First-principles data

crystal & symmetry & functional & result \\
\hline
La2NiAgC & P4/mmm & DFT (r2SCAN) & electric field gradient (EFG) V$_{zz}$ at lanthanum nuclei -28.4 ×10²¹ V/m²; La quadrupolar asymmetry parameter η$_Q$ 0.18; magnitude of the La quadrupole coupling constant 141 MHz; highest NQR transition frequency for La 30.2 MHz; electric field gradient (EFG) V$_{zz}$ at nickel nuclei -5.62 ×10²¹ V/m²; Ni quadrupolar asymmetry parameter η$_Q$ 0.00 \\
monoclinic Fe$_2$CoSe$_4$ & C2/m & DFT (r2SCAN) & electric field gradient (EFG) V$_{zz}$ at cobalt nuclei 2.52 ×10²¹ V/m²; Co quadrupolar asymmetry parameter η$_Q$ 0.70; magnitude of the Co quadrupole coupling constant 25.6 MHz; highest NQR transition frequency for Co 5.19 MHz; electric field gradient (EFG) V$_{zz}$ at iron nuclei 4.17 ×10²¹ V/m²; Fe quadrupolar asymmetry parameter η$_Q$ 0.91 \\
ScMg2Ag & I4/mmm & DFT (r2SCAN) & electric field gradient (EFG) V$_{zz}$ at scandium nuclei -0.85 ×10²¹ V/m²; Sc quadrupolar asymmetry parameter η$_Q$ 0.00; magnitude of the Sc quadrupole coupling constant 4.50 MHz; highest NQR transition frequency for Sc 0.964 MHz; electric field gradient (EFG) V$_{zz}$ at silver nuclei -1.84 ×10²¹ V/m²; Ag quadrupolar asymmetry parameter η$_Q$ 0.00 \\
orthorhombic In$_3$Pt$_2$Ti$_2$Sc & Amm2 & DFT (r2SCAN) & electric field gradient (EFG) V$_{zz}$ at scandium nuclei 3.85 ×10²¹ V/m²; Sc quadrupolar asymmetry parameter η$_Q$ 0.57; magnitude of the Sc quadrupole coupling constant 20.5 MHz; highest NQR transition frequency for Sc 4.24 MHz; electric field gradient (EFG) V$_{zz}$ at titanium nuclei 3.05 ×10²¹ V/m²; Ti quadrupolar asymmetry parameter η$_Q$ 0.32 \\
trigonal ScBaHO$_2$ & P3$_2$21 & DFT (r2SCAN) & electric field gradient (EFG) V$_{zz}$ at hydrogen nuclei 0.35 ×10²¹ V/m²; H quadrupolar asymmetry parameter η$_Q$ 0.05; magnitude of the H quadrupole coupling constant 0.024 MHz; highest NQR transition frequency for H 0.018 MHz \\
tetragonal IrVTa$_2$ & P4$_2$/mmc & DFT (r2SCAN) & electric field gradient (EFG) V$_{zz}$ at tantalum nuclei 17.5 ×10²¹ V/m²; Ta quadrupolar asymmetry parameter η$_Q$ 0.72; magnitude of the Ta quadrupole coupling constant 1341 MHz; highest NQR transition frequency for Ta 272 MHz; electric field gradient (EFG) V$_{zz}$ at vanadium nuclei -1.26 ×10²¹ V/m²; V quadrupolar asymmetry parameter η$_Q$ 0.00 \\
orthorhombic TiAmCdSbO$_7$ & Imma & DFT (r2SCAN) & electric field gradient (EFG) V$_{zz}$ at cadmium nuclei -16.1 ×10²¹ V/m²; Cd quadrupolar asymmetry parameter η$_Q$ 0.29; electric field gradient (EFG) V$_{zz}$ at titanium nuclei 2.15 ×10²¹ V/m²; Ti quadrupolar asymmetry parameter η$_Q$ 0.71; magnitude of the Ti quadrupole coupling constant 12.8 MHz; highest NQR transition frequency for Ti 2.60 MHz \\
monoclinic In$_4$Ge & C2/m & DFT (r2SCAN) & electric field gradient (EFG) V$_{zz}$ at germanium nuclei -4.65 ×10²¹ V/m²; Ge quadrupolar asymmetry parameter η$_Q$ 0.11; magnitude of the Ge quadrupole coupling constant 22.0 MHz; highest NQR transition frequency for Ge 3.67 MHz \\
huntite (CaMg$_3$C$_4$O$_{12}$) & - & DFT (r2SCAN) & electric field gradient (EFG) V$_{zz}$ at calcium nuclei -1.85 ×10²¹ V/m²; Ca quadrupolar asymmetry parameter η$_Q$ 0.00; magnitude of the Ca quadrupole coupling constant 1.82 MHz; highest NQR transition frequency for Ca 0.391 MHz; electric field gradient (EFG) V$_{zz}$ at magnesium nuclei -0.33 ×10²¹ V/m²; Mg quadrupolar asymmetry parameter η$_Q$ 0.87 \\
orthorhombic UK$_2$I$_5$ & Pnma & r2SCAN+U & electric field gradient (EFG) V$_{zz}$ at potassium nuclei 0.57 ×10²¹ V/m²; K quadrupolar asymmetry parameter η$_Q$ 0.89; magnitude of the K quadrupole coupling constant 0.829 MHz; highest NQR transition frequency for K 0.466 MHz \\
Cs2MgSnS4 & I-4 & r2SCAN+rVV10 & electric field gradient (EFG) V$_{zz}$ at magnesium nuclei 1.66 ×10²¹ V/m²; Mg quadrupolar asymmetry parameter η$_Q$ 0.00; magnitude of the Mg quadrupole coupling constant 7.98 MHz; highest NQR transition frequency for Mg 2.39 MHz; electric field gradient (EFG) V$_{zz}$ at tin nuclei 5.61 ×10²¹ V/m²; Sn quadrupolar asymmetry parameter η$_Q$ 0.00 \\
monoclinic Pt(NH$_3$)$_2$(OH)Cl·H$_2$O & P2$_1$/c & r2SCAN+rVV10 & electric field gradient (EFG) V$_{zz}$ at chlorine nuclei 18.0 ×10²¹ V/m²; Cl quadrupolar asymmetry parameter η$_Q$ 0.16; magnitude of the Cl quadrupole coupling constant 35.5 MHz; highest NQR transition frequency for Cl 17.8 MHz \\
monoclinic ZnV$_3$P$_4$O$_{14}$ & P2$_1$/c & r2SCAN+U & electric field gradient (EFG) V$_{zz}$ at zinc nuclei 7.33 ×10²¹ V/m²; Zn quadrupolar asymmetry parameter η$_Q$ 0.48; magnitude of the Zn quadrupole coupling constant 21.6 MHz; highest NQR transition frequency for Zn 6.23 MHz \\
Y2RhAu3Ga4 & P-4m2 & DFT (r2SCAN) & electric field gradient (EFG) V$_{zz}$ at yttrium nuclei 3.25 ×10²¹ V/m²; Y quadrupolar asymmetry parameter η$_Q$ 0.32; electric field gradient (EFG) V$_{zz}$ at rhodium nuclei -3.80 ×10²¹ V/m²; Rh quadrupolar asymmetry parameter η$_Q$ 0.00 \\
hexagonal Al$_3$Pd$_2$Ac & P6/mmm & DFT (r2SCAN) & electric field gradient (EFG) V$_{zz}$ at aluminum nuclei -1.56 ×10²¹ V/m²; Al quadrupolar asymmetry parameter η$_Q$ 0.08; magnitude of the Al quadrupole coupling constant 5.54 MHz; highest NQR transition frequency for Al 1.66 MHz \\
hexagonal Rh$_3$Co$_3$CaAs$_4$ & P-6m2 & DFT (r2SCAN) & electric field gradient (EFG) V$_{zz}$ at calcium nuclei -1.61 ×10²¹ V/m²; Ca quadrupolar asymmetry parameter η$_Q$ 0.05; magnitude of the Ca quadrupole coupling constant 1.59 MHz; highest NQR transition frequency for Ca 0.340 MHz; electric field gradient (EFG) V$_{zz}$ at cobalt nuclei -1.15 ×10²¹ V/m²; Co quadrupolar asymmetry parameter η$_Q$ 0.28 \\
tetragonal Al$_4$Zn$_3$Sr & P4/mmm & DFT (r2SCAN) & electric field gradient (EFG) V$_{zz}$ at strontium nuclei 4.09 ×10²¹ V/m²; Sr quadrupolar asymmetry parameter η$_Q$ 0.00; magnitude of the Sr quadrupole coupling constant 30.1 MHz; highest NQR transition frequency for Sr 5.02 MHz; electric field gradient (EFG) V$_{zz}$ at aluminum nuclei -0.69 ×10²¹ V/m²; Al quadrupolar asymmetry parameter η$_Q$ 0.09 \\
cubic quadruple perovskite Mn$_7$CaO$_{12}$ & - & r2SCAN+U & electric field gradient (EFG) V$_{zz}$ at calcium nuclei 0.00 ×10²¹ V/m²; electric field gradient (EFG) V$_{zz}$ at oxygen nuclei -7.85 ×10²¹ V/m²; O quadrupolar asymmetry parameter η$_Q$ 0.59; magnitude of the O quadrupole coupling constant 4.86 MHz; highest NQR transition frequency for O 1.38 MHz \\
LaRuGe3 & I4mm & DFT (r2SCAN) & electric field gradient (EFG) V$_{zz}$ at lanthanum nuclei 0.93 ×10²¹ V/m²; La quadrupolar asymmetry parameter η$_Q$ 0.00; magnitude of the La quadrupole coupling constant 4.65 MHz; highest NQR transition frequency for La 0.995 MHz; electric field gradient (EFG) V$_{zz}$ at ruthenium nuclei -1.46 ×10²¹ V/m²; Ru quadrupolar asymmetry parameter η$_Q$ 0.00 \\
monoclinic SiAsS$_3$ & C2/m & r2SCAN+rVV10 & electric field gradient (EFG) V$_{zz}$ at silicon nuclei -0.33 ×10²¹ V/m²; Si quadrupolar asymmetry parameter η$_Q$ 0.50; electric field gradient (EFG) V$_{zz}$ at arsenic nuclei -18.7 ×10²¹ V/m²; As quadrupolar asymmetry parameter η$_Q$ 0.20; magnitude of the As quadrupole coupling constant 141 MHz; highest NQR transition frequency for As 70.7 MHz \\
ScNbCoRu & P4mm & DFT (r2SCAN) & electric field gradient (EFG) V$_{zz}$ at scandium nuclei -0.66 ×10²¹ V/m²; Sc quadrupolar asymmetry parameter η$_Q$ 0.00; magnitude of the Sc quadrupole coupling constant 3.51 MHz; highest NQR transition frequency for Sc 0.751 MHz; electric field gradient (EFG) V$_{zz}$ at niobium nuclei 2.45 ×10²¹ V/m²; Nb quadrupolar asymmetry parameter η$_Q$ 0.00 \\
orthorhombic Ce$_2$Br$_5$F$_2$ & Cmmm & r2SCAN+U & electric field gradient (EFG) V$_{zz}$ at fluorine nuclei 4.15 ×10²¹ V/m²; F quadrupolar asymmetry parameter η$_Q$ 0.01 \\
triclinic C$_{18}$H$_{12}$CuS$_{12}$ & P-1 & r2SCAN+rVV10 & electric field gradient (EFG) V$_{zz}$ at copper nuclei 2.39 ×10²¹ V/m²; Cu quadrupolar asymmetry parameter η$_Q$ 0.76; magnitude of the Cu quadrupole coupling constant 12.7 MHz; highest NQR transition frequency for Cu 6.93 MHz \\
cubic ScNaCs$_2$H$_6$ & Fm-3m & DFT (r2SCAN) & electric field gradient (EFG) V$_{zz}$ at cesium nuclei 0.00 ×10²¹ V/m²; electric field gradient (EFG) V$_{zz}$ at sodium nuclei 0.00 ×10²¹ V/m²; electric field gradient (EFG) V$_{zz}$ at scandium nuclei 0.00 ×10²¹ V/m²; electric field gradient (EFG) V$_{zz}$ at hydrogen nuclei 0.41 ×10²¹ V/m²; H quadrupolar asymmetry parameter η$_Q$ 0.00; magnitude of the H quadrupole coupling constant 0.028 MHz \\
rhombohedral Cr$_3$NiAg$_2$Se$_8$ & R-3m & DFT (r2SCAN) & electric field gradient (EFG) V$_{zz}$ at silver nuclei -0.79 ×10²¹ V/m²; Ag quadrupolar asymmetry parameter η$_Q$ 0.00; electric field gradient (EFG) V$_{zz}$ at nickel nuclei 0.09 ×10²¹ V/m²; Ni quadrupolar asymmetry parameter η$_Q$ 0.00; magnitude of the Ni quadrupole coupling constant 0.356 MHz; highest NQR transition frequency for Ni 0.178 MHz \\
triclinic CaBi$_6$O$_{20}$As$_4$ & P-1 & DFT (r2SCAN) & electric field gradient (EFG) V$_{zz}$ at calcium nuclei 3.66 ×10²¹ V/m²; Ca quadrupolar asymmetry parameter η$_Q$ 0.60; magnitude of the Ca quadrupole coupling constant 3.61 MHz; highest NQR transition frequency for Ca 0.745 MHz \\
orthorhombic InCaTl$_2$Br$_5$ & Cmc2$_1$ & r2SCAN+rVV10 & electric field gradient (EFG) V$_{zz}$ at calcium nuclei -0.65 ×10²¹ V/m²; Ca quadrupolar asymmetry parameter η$_Q$ 0.71; magnitude of the Ca quadrupole coupling constant 0.642 MHz; highest NQR transition frequency for Ca 0.130 MHz; electric field gradient (EFG) V$_{zz}$ at indium nuclei -5.10 ×10²¹ V/m²; In quadrupolar asymmetry parameter η$_Q$ 0.44 \\
orthorhombic Cu$_4$BrCl$_5$ & Pmmn & r2SCAN+U & electric field gradient (EFG) V$_{zz}$ at bromine nuclei -12.9 ×10²¹ V/m²; Br quadrupolar asymmetry parameter η$_Q$ 0.35; magnitude of the Br quadrupole coupling constant 96.2 MHz; highest NQR transition frequency for Br 49.1 MHz \\
orthorhombic AlTi$_2$Si$_3$ & Amm2 & DFT (r2SCAN) & electric field gradient (EFG) V$_{zz}$ at aluminum nuclei -0.76 ×10²¹ V/m²; Al quadrupolar asymmetry parameter η$_Q$ 0.12; magnitude of the Al quadrupole coupling constant 2.70 MHz; highest NQR transition frequency for Al 0.807 MHz \\
orthorhombic K$_5$SiP$_3$ & Pnma & r2SCAN+rVV10 & electric field gradient (EFG) V$_{zz}$ at silicon nuclei 6.13 ×10²¹ V/m²; Si quadrupolar asymmetry parameter η$_Q$ 0.04 \\
tetragonal IrMo$_2$Ta$_3$ & P4/mmm & DFT (r2SCAN) & electric field gradient (EFG) V$_{zz}$ at molybdenum nuclei 3.86 ×10²¹ V/m²; Mo quadrupolar asymmetry parameter η$_Q$ 0.00; magnitude of the Mo quadrupole coupling constant 2.05 MHz; highest NQR transition frequency for Mo 0.615 MHz \\
monoclinic Cs$_6$Cl$_5$F & C2/m & r2SCAN+rVV10 & electric field gradient (EFG) V$_{zz}$ at fluorine nuclei 0.158 ×10²¹ V/m²; F quadrupolar asymmetry parameter η$_Q$ 0.07 \\